First-principles data

| compound | symmetry | functional | net magnetic moment μ [μ_B/atom] |
|---|---|---|---|
| BiRuO4 | No. 1 | DFT-HSE06 | 0.00 |
| Au2Sn2O3 | Pm | r2SCAN+rVV10 | 0.00 |
| PtIn2GeS5 | No. 2 | r2SCAN+rVV10 | 0.00 |
| Ta2MoFe6 | No. 194 | DFT-r2SCAN | 1.57 |